Calculated properties

Q: What does HSE06+D3(BJ) give for In3Ga3Se5Te (P3m1, No. 156)?
A: The computed largest energy gap near the Fermi level is 1.085 eV and the computed HOMO-LUMO gap is 1.085 eV.

Task: estimate the r2SCAN meta-GGA result for the K2AgVSe4 (100) surface (Fddd, No. 70) (5.9 Å film).
Answer: IP 4.04 eV

Q: What does r2SCAN+rVV10 give for Mo4S3Te5 (Cm, No. 8)?
A: The electron effective mass m* is 0.85 m_0.

Q: What does vdW-DF2 give for Y substituting for Ti in TiS3 (P21/m) (1 in 8) (remark: doubtful: it includes the strain energy of another functional's geometry)?
A: The energy of substitution is -0.85 eV.